[r2SCAN+rVV10] YScC (C2/m): Y 4d partial density of states at the Fermi level per eV per Y atom = 0.65, Sc 3d partial density of states at the Fermi level per eV per Sc atom = 0.50, C 2p partial density of states at the Fermi level per eV per C atom = 0.053
[r2SCAN meta-GGA] Pt2Mg3Ba2 (#12): density of states at the Fermi level = 0.45 per eV per atom
[r2SCAN+rVV10] BiRbGeSe3 (#11): V_zz(Rb) = -3.05 ×10²¹ V/m², EFG asymmetry parameter η at the Rb site = 0.78, modulus of the rubidium nuclear quadrupole coupling e²Qq/h = 9.84 MHz, maximum rubidium nuclear quadrupole resonance (NQR) frequency = 5.40 MHz, V_zz(Bi) = 3.50 ×10²¹ V/m², EFG asymmetry parameter η at the Bi site = 0.86
[r2SCAN meta-GGA] Y3Rh2Si3 (Cmcm): 400–700 nm absorption cross section per volume of a sphere in water in the small-particle limit = 15 μm²/μm³, 700–1350 nm absorption cross section per volume of a sphere in water in the small-particle limit = 5.9 μm²/μm³